Compound & System & Method & Electronic permittivity by independent particles on HSE06's bands \\
\hline
chalcopyrite BeSnAs$_2$ & wavelength: 589 & HSE06 with independent particles & 10.26 \\